Q: What does HSE06 give for VNCl$_{4}$ [P$\bar{1}$, triclinic]?
A: The calculated energy gap is 2.62 eV.

Q: What does r2SCAN shifted to the HSE06 gap give for Na$_{4}$CdZnSi$_{4}$O$_{12}$ [C2, monoclinic]?
A: The long-wavelength index of refraction is 1.57, the ε$_{inf}$ is 2.47, the real refractive index (589 nm) is 1.58, the long-wavelength Δn is 0.006, the birefringence value (Δn) at λ = 589 nm is 0.006 and the Abbe number is 57.